When Cr on Si's site in beta-Si3N4 (P63/m) (net spin 2 μB at charge 0 and 3 μB at charge -1) is calculated with HSE06 (remark: such values missed their lab check), the structural relaxation energy of the q = 0 state from the atomic positions of the q = -1 state is 0.87 eV, the Huang–Rhys factor S for relaxation in charge state 0 from the geometry of charge state -1 is 12, the ħΩ (charge 0, 0/-1 configuration coordinate) is 63 meV, the structural relaxation energy of the q = -1 state from the atomic positions of the q = 0 state is 0.87 eV, the Huang–Rhys factor S for relaxation in charge state -1 from the geometry of charge state 0 is 12 and the ħΩ (charge -1, 0/-1 configuration coordinate) is 61 meV.
When a vacant silicon site (Vac_Si) in alpha-quartz SiO2 (spin magnetic moments of 0 and 1 μB in charge states 0 and -1, respectively, metastable in charge state -1) is calculated with HSE06 (remark: a lower electronic state was found; one charge is never the lowest (negative U); from an extrapolated curve; such values missed their lab check), the structural relaxation energy of the q = -1 state from the atomic positions of the q = 0 state is 4.43 eV.
When interstitial H next to interstitial N in monoclinic HfO2 (P21/c) (net spin 1 μB at charge -1 and 0 μB at charge -2, in a metastable form at charge -2) is calculated with HISS (remark: one charge is never the lowest (negative U); the same atoms are lower as another defect; such values missed their lab check), the structural relaxation energy of the q = -1 state from the atomic positions of the q = -2 state is 1.69 eV, the Huang–Rhys factor S for relaxation in charge state -1 from the geometry of charge state -2 is 51, the ħΩ (charge -1, -1/-2 configuration coordinate) is 29 meV, the structural relaxation energy of the q = -2 state from the atomic positions of the q = -1 state is 1.83 eV, the Huang–Rhys factor S for relaxation in charge state -2 from the geometry of charge state -1 is 57 and the ħΩ (charge -2, -1/-2 configuration coordinate) is 29 meV.
When a substitutional chlorine atom (Cl_Si) in Si is calculated with HSE06 (remark: unreliable, as a larger cell changes the relaxation energy greatly), the lattice reorganization energy λ (h⁺ capture, initial q = 0) is 0.23 eV and the mean phonon energy of the q → q + 1 hole-capture transition with q = 0 is 28 meV.